DFT results

Within ωB97M-V/SMD//B3LYP-D4, the aqueous cleavage of the Si-H bond of SiH(GeH3)F-H (a cluster model of SiGe) by OH⁻ (3 further explicit waters, etchant at 1 mol/L, associative path) (remark: this method missed its lab check) is found to have an electronic energy ΔE of the prereaction complex referenced to the free reactants of -19.5 kJ mol⁻¹, a first-intermediate (adduct) electronic energy relative to the free reactants of -94.0 kJ mol⁻¹, an E_el(INT2, bond cleaved, new group on the center) − E_el(separated reactants) of -32.9 kJ mol⁻¹, an E_elec(TS3, H transfer) − ΣE_elec(isolated reactants) of -28.6 kJ mol⁻¹ and a ΔE_elec of the product complex vs. separated reactants of -138.3 kJ mol⁻¹.

Manganese diffusing by the vacancy mechanism in cubic zirconium nitride (space group Fm-3m) (substituting for N, as a complex with a vacant N site) was studied in optB86b-vdW on r2SCAN geometries (remark: the same calculation in r2SCAN missed its lab check), where its activation energy of diffusion at a fixed vacancy concentration equals 2.44 eV.

The reaction HfCp(NMe2)3 → C11H22HfN3* + H* (by C-H scission; HfCp(NMe2)3 = (cyclopentadienyl)tris(dimethylamido)hafnium) at a full inhibitor layer of trichloro(propyl)silane (bound by Si(nPr)Cl3 → SiC3H7* + 3 Cl*; 1.3 per nm²) on bare (110) face of tungsten (lateral cell area 1.48 nm², under 10 Pa of gas) was studied in transition-state theory on optB88-vdW//r2SCAN+rVV10 (remark: not checked against measurements; assumes that the H is carried off; the inhibitors move aside, over an unknown barrier; with estimated vibrations), where its log10 of the net rate per site in s⁻¹ at 150 °C, ignoring competing reactions equals 0.0, its log10 of the net rate per site in s⁻¹ at 250 °C, ignoring competing reactions equals -1.4 and its log10 of the net rate per site in s⁻¹ at 350 °C, ignoring competing reactions equals -2.3.

a slab model of the monoclinic Hf0.5Zr0.5O2 (111) surface (P21/c, free-standing, 5 cation layers) (Hf and Zr on alternating planes, each surface covered with 4 HF per 49 Å² cell) was studied in r2SCAN+rVV10 (remark: not checked against measurements; sensitive to the arrangement of H), where its expansion (+) or contraction (−) of the 1–2 cation layer spacing relative to bulk (numbering starts at the face with the higher vacuum level) equals 0.2 %, its expansion (+) or contraction (−) of the 2–3 cation layer spacing relative to bulk (numbering starts at the face with the higher vacuum level) equals 0.3 %, its expansion (+) or contraction (−) of the 3–4 cation layer spacing relative to bulk (numbering starts at the face with the higher vacuum level) equals 0.3 % and its expansion (+) or contraction (−) of the 4–5 cation layer spacing relative to bulk (numbering starts at the face with the higher vacuum level) equals 0.3 %.

The reaction Al* + 3 F* + 2 NH3(g) → Al vacancy + AlF3(NH3)2(g) at a top Al atom (originally bonded to 3 F and 3 O) on fluorinated α-Al2O3(0001) with 10.2×10¹⁴ F/cm² (reconstructed surface, 1.37 nm² cell) was studied in RPBE//r2SCAN+rVV10 (remark: not checked against measurements; the starting site has a lower form; the surface has many rebuilt forms, and lower ones may exist), where its overall reaction energy per removed atom equals 0.73 eV.

Within ωB97M-V//ωB97X-D3(BJ), electron-impact ion-pair formation from gas-phase PbF3 giving PbF2⁺ and F⁻ (remark: not checked against measurements) is found to have a thermochemical reaction threshold ΔE(0 K) of 9.54 eV.

Within harmonic transition-state theory on r2SCAN+rVV10//rev-vdW-DF2, SiHI2* → SiI2* + H* on Ni/Si-terminated NiSi(111) (remark: the same calculation in rev-vdW-DF2 missed its lab check on barriers; the surface itself rearranges; no saddle, as the path falls straight to the products) is found to have a base-10 logarithm of the forward reaction rate constant in s⁻¹ at 200 °C of 12.9, a base-10 logarithm of the forward reaction rate constant in s⁻¹ at 300 °C of 13.0 and a base-10 logarithm of the forward reaction rate constant in s⁻¹ at 400 °C of 13.0.

wurtzite Al0.75Sc0.25N doped with 16.7% La on the cation sites ((0001) film, ε_xx = ε_yy = -3%, single SQS cell (Al28Sc12La8N48)) was studied in r2SCAN+rVV10, where its average Bader charge of Al equals 2.48 e, its average Bader charge of La equals 1.78 e, its average Bader charge of Sc equals 1.86 e and its average Bader charge of N equals -2.21 e.

Within DD-PBE0 + transition-state theory with r2SCAN prefactors, O-site vacancy in the amorphous phase of InGaZnO4 (sample mean) (remark: a learned potential made the glass; not checked against measurements) is found to have an activation energy of the defect's diffusivity at charge +2, 100 to 400 °C of 1.40 eV.

Within RPBE//r2SCAN+rVV10, the etch step HCl(g) → Cl (on 2 Ru) + H (on 2 Ru) (HCl breaking its H-Cl bond) on bare RuAl(110) (1.00 nm² cell) (remark: not checked against measurements; its electronic state is in doubt; r2SCAN+rVV10's magnetism here may be an artefact) is found to have an adsorption energy before reaction (negative if bound) of 0.01 eV.

Within ωB97M-V/SMD//B3LYP-D4 with no outer waters, the aqueous conversion of [Ni(NO3)2(H2O)4] (octahedral, triplet, ligand bound by 2 O) to [Ni(NO3)2(H2O)2] (octahedral, triplet, ligand bound by 4 O) (balanced by liquid water; ligand, in any protonation state: nitrate) (remark: not checked against measurements) is found to have a standard Gibbs energy difference (products − reactants) at 25 °C of 12.7 kJ mol⁻¹.

Within HSE06 on r2SCAN geometries, an H atom (neighbours Zn at 1.67 Å (which has 4 O), Zn at 1.72 Å (3 O); nearest O at 2.33 and 2.37 Å) at interstitial H (charge 0; as H on metal; nearest metals Zn at 1.7 Å, Zn at 1.7 Å, Zn at 2.5 Å, Zn at 2.9 Å and Zn at 3.0 Å) in amorphous In-Zn mixed oxide with a molar In-to-Zn ratio of 1:5 (remark: a learned potential made the glass; the structure isn't a minimum in HSE06; this form is never the stable one in HSE06) is found to have an A_iso(¹H) of 695 MHz, a principal value of A(¹H) with the smallest magnitude of 693 MHz, a principal hyperfine parameter A_ii of ¹H (second largest in magnitude) of 696 MHz and a principal value of A(¹H) with the largest magnitude of 697 MHz.